Calculated properties

an extra Cu atom in porous organosilicate glass (SiCOH) with two methyl groups to three Si, charge +1, mean over cells by PBEsol on r2SCAN geometries (remark: not checked against measurements; the glass is a bond-switching model) → ΔE‡ for 10 Å migration from the lowest-energy site 0.81 eV